* Mg8Ir2Bi3 (space group Cmmm): r2SCAN resistivity times mean free path along worst axis 45.3 ×10⁻¹⁶ Ω m²
* Ir₂Lu₅ (space group No. 15): r2SCAN nearest neighbours (Lu–Ir) 2.70 Å